First-principles data

Task: estimate the HSE result for CuCdAuSiSe2S2 (space group P2_1).
Answer: computed minimum direct energy gap 2.41 eV

Q: What does HSE06+D3 give for Rb2HgSnTe4 (space group I-42m)?
A: The computed minimum direct energy gap is 1.54 eV, the computed SOC-corrected band gap is 0.95 eV, the density is 6.18 g/cm^3 and the decomposition energy ΔEd (compound minus competing phases) is -33 meV/atom.

Q: What does r2SCANh give for Bi2Mg4O9 (space group P-3c1)?
A: The computed minimum direct energy gap is 2.81 eV, the density is 6.43 g/cm^3 and the decomposition energy ΔEd (compound minus competing phases) is 1 meV/atom.

Q: What does HSE give for SrB2S4 (space group P21/c)?
A: The computed minimum direct energy gap is 3.79 eV and the computed SOC-corrected band gap is 3.79 eV.

Task: estimate the HSE result for germanium disulfide (space group P2_1/c).
Answer: computed minimum direct energy gap 3.45 eV

Task: estimate the r²SCAN result for orthorhombic erbium nickelate (remark: 4f levels left out).
Answer: computed minimum direct energy gap 0.37 eV

Q: What does r²SCAN give for TmMoO4 (space group P-1) (remark: 4f levels left out)?
A: The computed minimum direct energy gap is 1.08 eV.

Task: estimate the HSE result for InNbF6 (space group R-3).
Answer: computed minimum direct energy gap 3.81 eV

Task: estimate the HSE result for Na2HgSiTe4 (space group I-42m).
Answer: computed minimum direct energy gap 0.87 eV

Task: estimate the HSE result for Tl2ThTe3 (space group P2_1/m).
Answer: computed minimum direct energy gap 1.26 eV and computed SOC-corrected band gap 1.09 eV

Task: estimate the HSE result for CuCd2GaSe4 (space group I-42m).
Answer: computed minimum direct energy gap 1.36 eV

Q: What does HSE give for Y2BeO4 (space group Pnma)?
A: The computed minimum direct energy gap is 5.80 eV, the computed SOC-corrected band gap is 5.80 eV, the density is 4.59 g/cm^3 and the decomposition energy ΔEd (compound minus competing phases) is 27 meV/atom.